Calculated properties

a-InGaZnO (In:Ga:Zn = 3:1:1), O atom (bonded to 2 In and 1 Ga; 3.47 Å from the defect) at interstitial H (charge +1; as a hydroxyl; nearest metals In at 2.3 Å, In at 2.6 Å, In at 2.7 Å, In at 2.9 Å and In at 3.3 Å) by DFT (r2SCAN) (remark: such values missed their lab check; a learned potential made the glass; includes a lasting rearrangement of the glass) => quadrupole coupling C_Q of ¹⁷O 4.92 MHz, field-gradient asymmetry η 0.16
a-InGaZnO (In:Ga:Zn = 2:3:1), O atom (bonded to 1 Ga and 2 Zn; 2.84 Å from the defect) at an O vacancy holding two H (charge 0; as two H on metals; the missing O was bonded to 1 In and 2 Ga; nearest metals In at 1.9 Å, Ga at 2.0 Å, Ga at 2.5 Å, Ga at 3.2 Å and Ga at 3.6 Å) by DFT (r2SCAN) (remark: such values missed their lab check; a learned potential made the glass; includes a lasting rearrangement of the glass) => quadrupole coupling C_Q of ¹⁷O 3.62 MHz, field-gradient asymmetry η 0.67
splitting of surface-bound N2H4 into surface-bound NH2NH and H on the ruthenium (10-15) surface already carrying 1.8 ethylcyclopentadienyl ligands per square nanometer, in-plane cell area 1.69 nm² by RPBE//rev-vdW-DF2 => activation barrier from the adsorbed reactant 0.82 eV, reverse activation barrier from the separately adsorbed products 1.44 eV
ZrO2(001) (monoclinic, clean surface), ordered monolayer of the phosphonic acid C6H7O3P (R-PO(OH)2 → RPO3H* + H*, R = phenyl, H* on a surface anion), 3.73 molecules/nm², 1 per cell by BEEF-vdW on rev-vdW-DF2 geometries (remark: this kind of calculation missed its lab check; such changes were mostly too negative; the surface may rebuild to a lower form; includes a rearrangement of the surface) => change in work function on coating (the step in the vacuum level, with no band bending) -1.39 eV